First-principles data

a free-standing (100) film of 6 cation layers cut from monoclinic (P21/c) HfO2, with 2 NH3 taken up on each face per 27 Å² cell by r2SCAN on r2SCAN+rVV10 geometries (remark: not checked against measurements; sensitive to the arrangement of H) -> magnitude of the vacuum-level step across the film 0.02 eV